Simulation summary

formula & case & method & remark & mean ICOHP per N–Cu bond for added N coordinated to 5 Cu and lying more than 0.6 Å below at least one of them [eV] & mean ICOBI per N–Cu bond for added N coordinated to 5 Cu and lying more than 0.6 Å below at least one of them \\
\hline
N-covered Cu(100) at a coverage of 15.8 N atoms/nm², starting from the clean surface & 1.01 nm² cell & r2SCAN+rVV10 & a rebuilt layer, which a real surface needn't reach; from a provisional projection & -2.94 & 0.36 \\